Computed values

ScTi₄Co₃Pd₁₂ (R3m)
functional: r2SCAN
ΔHf: -0.6 eV per atom

KNa₁₃LaTcSi₄O₂₀ (P1)
functional: r2SCAN
ΔHf: -2.3 eV per atom

YGe₃N₅ (Pna2₁)
functional: r2SCAN
ΔHf: -0.5 eV per atom

CaMnTiN₃ (Cm)
functional: r2SCAN
ΔHf: -1.2 eV per atom

Y2TiAl (P4/nmm)
functional: r2SCAN
ΔHf: -0.2 eV per atom

Sr2Y2O5 (P21/m)
functional: r2SCAN
ΔHf: -3.4 eV per atom

TaFe₃ (I-42d)
functional: r2SCAN
ΔHf: -0.1 eV per atom

BaMg₂In₂N₄ (P4/m)
functional: r2SCAN
ΔHf: -0.6 eV per atom

cubic perovskite strontium chromite, spin-paired calculation
functional: r2SCAN
ΔHf: -2.5 eV per atom

Sr₃LaScN₄ (P4mm)
functional: r2SCAN
ΔHf: -1.0 eV per atom

MgScAlS₄ (P4₁22), spin-paired calculation
functional: r2SCAN+rVV10
ΔHf: -1.7 eV per atom

monoclinic GeAs (C2/m)
functional: r2SCAN+rVV10
ΔHf: -0.1 eV per atom